Calculated properties

- tetragonal TiIrRuAl6 (P4mm): WC density of states within about 0.2 eV of the Fermi level 0.506 states/eV per atom